1. KSrNb2O6F in Immm, neutral O vacancy (site 2 of 4), 44-atom cell, from the pure elements: HSE06 hybrid DFT (remark: doubtful: it includes the strain energy of another functional's geometry) formation enthalpy 6.19 eV
2. MoWS3Se in P-6m2, No. 187, vanadium dopant on a W site (site 2 of 2), sublattice concentration 1/6: HSE06+D3(BJ) (remark: doubtful) net spin magnetization integrated over the cell 0.500 Bohr magnetons, highest spin moment of any atom 0.478 Bohr magnetons
3. LaF3 in P-3c1, No. 165, O dopant on a F site (O_F) (next to 6 F and 3 La), sublattice concentration 1/54: r2SCAN+rVV10 substitution energy 4.10 eV
4. YScTe in P4/nmm, (100) surface, 6.3 Å film: HLE17 work function 3.75 eV
5. InCdZnCuS4 in I-4, No. 82: vdW-DF3-opt1 electron band mass 0.08 m_0
6. Si5C in Cmc21, No. 36, Ge dopant on a C site (Ge_C), sublattice concentration 1/6: OFR2 (remark: doubtful: it includes the strain energy of another functional's geometry) substitution energy -1.11 eV
7. Co3Si in P63/mmc, No. 194, Pb dopant on a Co site (Pb_Co), sublattice concentration 1/18: vdW-DF-cx N(E) within ~0.4 eV of EF 1.339 states/eV per atom
8. Ru4GeSi3 in P4/mmm, Ga substituting for Ge, 1 in 4: PET-OMAD-S (machine-learned potential) substitution energy -0.48 eV
9. (001) Sc3Te4 surface in C2/m, No. 12, thickness t = 18.8 Å: r2SCAN+D3(BJ)-ATM (remark: doubtful: it includes the strain energy of another functional's geometry) surface energy γ 1.09 J m⁻²
10. HgCd4SeTe4 in I-4, No. 82, P dopant on a Te site (P_Te), sublattice concentration 1/12: DFT-LDA (remark: doubtful: it includes the strain energy of another functional's geometry) substitution energy 1.37 eV
11. HfMnIrRh in F-43m, (110) surface, 4.4 Å film: HSE06 hybrid DFT N(E) within ~0.2 eV of EF 0.336 states/eV per atom, degree of spin polarisation around EF 12.78 %, highest spin moment of any atom 4.354 Bohr magnetons
12. Hf2TiNbN4 in R3m: r2SCAN+D3(BJ) (remark: doubtful: it includes the strain energy of another functional's geometry) heat of formation -1.77 eV per atom
13. Pb4SnSSe4 in C2/m, (010) surface, 6.4 Å film: MACE-MPA-0 (machine-learned potential) surface energy γ 0.40 J m⁻²
14. Cu5ZnO8 in F-43m, neutral Zn-on-Cu antisite (4-fold site), 28-atom cell: N12 N(E) within ~0.4 eV of EF 0.543 states/eV per atom, degree of spin polarisation around EF 31.18 %, net spin magnetization integrated over the cell 14.23 Bohr magnetons, highest spin moment of any atom 0.732 Bohr magnetons
15. IrCa2B in R3m, No. 160, Al dopant on a B site (Al_B), sublattice concentration 1/13: r2SCAN+SOC (remark: doubtful: it includes the strain energy of another functional's geometry) substitution energy -0.34 eV
16. Ag2SiS3 in Cmc21, No. 36, Sn dopant on a Si site (Sn_Si), sublattice concentration 1/6: r2SCAN+rVV10 substitution energy 0.98 eV
17. (0001) Mn3BaAs3 surface in P63/m, No. 176, thickness t = 4.1 Å: r2SCAN meta-GGA (remark: doubtful) ionization energy 4.70 eV
18. In2Ga2N3As in R3m, Zn substituting for In (4-fold site), 1 in 8: DFT-LDA N(E) within ~0.4 eV of EF 0.068 states/eV per atom
19. Zr4C2SbS in P-6m2, (11-20) surface, 5.1 Å film: HSE06 hybrid DFT computed bandgap 0.00 eV
20. Fe4SeS5 in C2, No. 5: DFT (PBEsol) heat of formation -0.53 eV per atom
21. Cu3Si2 in R-3m, (0001) surface, 9.8 Å film: N12 work function 4.62 eV
22. Zn7S4Se3 in R3m, No. 160, Te dopant on a Se site (Te_Se) (site 1 of 3), sublattice concentration 1/9: r2SCAN meta-GGA substitution energy 0.92 eV
23. Mg2Sc3MnS8 in R-3m, Bi substituting for Mg, 1 in 4: HSE06 hybrid DFT (remark: doubtful: it includes the strain energy of another functional's geometry) substitution energy 2.30 eV
24. SiO2 in P6322: HSE06 hybrid DFT heat of formation -2.98 eV per atom [experiment: SiO2 (low quartz (α), P3121): formation enthalpy = -910.7 kJ/mol (298 K)]
25. FeNbS5 in P21/m, No. 11: r2SCAN+rVV10 (remark: doubtful) lowest zone-center optical phonon frequency (negative if imaginary) -545.9 cm^-1
26. BaSr2LaRuZnO8 in Amm2: SevenNet-0 (machine-learned potential) average volume per atom 14.8 Å3/atom
27. CoTa4P in P4/mcc, No. 124: BEEF-vdW (remark: doubtful: it includes the strain energy of another functional's geometry) heat of formation -0.44 eV per atom
28. Mo2STe3 in P3m1, No. 156: DFT-LDA computed largest energy gap near the Fermi level 0.221 eV, computed HOMO-LUMO energy gap ΔEHL 0.221 eV
29. (100) Zn2CdSeTe2 surface in I-4m2, No. 119, thickness t = 10.7 Å: HSE06 hybrid DFT computed bandgap 2.10 eV
30. K4RbF5, (110)-oriented film, slab thickness ca. 11 Å, Miller indices {321} referred to the underlying cubic lattice: SOGGA conduction band minimum below the vacuum level 0.99 eV
31. MgHg2ZnS4 in R3m, Au substituting for Zn, 1 in 4: r2SCAN+rVV10 substitution energy 2.76 eV
32. TiS5 in Cmcm, No. 63, two-dimensional structure, 1 ML: r2SCAN+D3(BJ) heat of formation -0.70 eV per atom